Calculated properties

crystal; space group; functional; bulk modulus [GPa]
monoclinic Pd2Cu2Ag2Au; C2/m, monoclinic; r²SCAN; 145